DFT results

| formula | symmetry | system | functional | result |
|---|---|---|---|---|
| Mg6S5Se | P3m1 | - | LDA | calculated widest band gap in the vicinity of the Fermi level 2.681 eV; calculated energy gap between occupied and unoccupied states 2.681 eV |
| rutile-type RuO₂ | - | (001) surface plane, 9.3 Å slab | PBEsol | near-Fermi-level density of states (DOS, window half-width ≈ 0.2 eV) 0.433 states/eV per atom |
| LaYSiGeO₇ | P1 | - | PBEsol | electron effective mass m* 0.50 m₀ |
| MoWTaP₃ | Cm | substitutional C impurity at the P site (next to 1 Mo, 3 Ta and 2 W), doped with 5.56% carbon | PBEsol | a-axis length 8.500 Å; length of lattice vector b 3.221 Å; c-axis lattice parameter 6.455 Å; avg. dopant–NN distance (6 neighbors) 2.349 Å; change in cell volume per atom -1.464 % |
| quartz-type GeO₂ | - | (0001) surface plane, 5.6 Å slab | PBE | electron affinity 5.73 eV |
| SnZr₂SiO₈ | I4̄m2 | (100) surface plane, 6.8 Å slab | rigid-ion Morse (force field) | γ_surf 1.21 J/m² |
| WS₂ | P6₃/mmc | ultrathin sheet, 4-layer-thick film | PBE+D3(BJ) | m_h* (harmonic average over directions) 0.631 m₀ |
| WTa | Imma | (010) surface plane, 4.6 Å slab | PBE | γ_surf 2.81 J/m² |